First-principles data

rutile GeO$_2$ (#136), Cd incorporated on the Ge sublattice, total spin moment of 1 μB in the -1 charge state and 0 μB in the -2 charge state; DD-r2SCAN (remark: such barriers missed their lab check, and real ones can be far lower); classical e⁻ capture barrier (CCD curve crossing, q$_{initial}$ = -1): 1.40 eV; activation barrier for capture of an electron at charge -1, Marcus model: 1.72 eV; non-radiative hole-capture barrier by Marcus theory, starting from charge state -2: 0.38 eV
hydroxylated m-HfO$_2$($\bar{1}$11) surface (OH coverage: 2.3 nm⁻² terminal, 2.3 nm⁻² bridging), band of the bend of OH bonded to two Hf (mixed with the symmetric Hf-O stretch of OH bonded to two Hf; the 6th highest in wavenumber of 6 such; one mode per cell) at the reacting site after the step O-H* + TaCl5 → O-TaCl4* + HCl, 1.3 nm² surface cell; DFT-PBEsol (remark: not checked against measurements; the product may have lower forms; less sure, as it couples to atoms that were held; rough, from few k-points); sum of the two in-plane components of the infrared intensity per cell: 78 km/mol
amorphous In-Zn oxide (In:Zn = 1:2), Zn atom (bonded to 4 O at 1.89 to 2.12 Å), defect-free, quenched sample 5; LAK on r2SCAN geometries (remark: such values missed their lab check; a learned potential made the glass); C_Q(⁶⁷Zn): -14.5 MHz
clean Ir(111) single-crystal surface, ordered monolayer of the sulfonic acid C8H18O3S (R-SO3H → RSO3* + ½ H2, R = octyl), molecular coverage 3.93 nm⁻², 1 per periodic cell; rev-vdW-DF2 (remark: not checked against measurements); Φ$_{bare}$: 5.78 eV